Formula; Space group; Method; Cell volume per atom [Å3/atom]
Ba3 O4 Zn1; Amm2, No. 38; PBEsol; 21.5